Calculated properties

- zinc monoselenide, Cl-Li pair (Cl_Se–Li_Zn), C3v-symmetric defect, net charge 0: PBEsol at r²SCAN's lattice bond length r(Li–Cl) at the defect centre (64-site cell, one-point Brillouin-zone sampling) 2.465 Å